First-principles data

When PbSc2SnO6 [R3] is calculated with DFT (PBEsol), the elastic Debye temperature is 426.6 K.